We ran HISS on the (11-20) surface of HfPdNiAl (space group P-6m2) (10.4 Å film) and found that its DOS near EF (about ±0.2 eV) is 0.384 states/eV per atom.
We ran HSE06 hybrid DFT on hexagonal Mg2NiSi(11-20) (space group P6_3/mmc) (10.2 Å thin film) (remark: doubtful) and found that its DOS near EF (about ±0.2 eV) is 0.202 states/eV per atom.
When the (110) surface of Co4Zn (space group I4/m) (11.8 Å film) is calculated with HISS (remark: doubtful: the cells may be in different spin or electronic states, so their differences needn't come from the stated change), the DOS near EF (about ±0.2 eV) is 0.136 states/eV per atom, the spin polarization near the Fermi level is 67.29 % and the maximum spin magnetic moment on a single atom is 2.177 μB.
When orthorhombic TaPd3(100) (space group Pmmn) (4.5 Å thin film) is calculated with HSE06 hybrid DFT, the DOS near EF (about ±0.2 eV) is 0.458 states/eV per atom.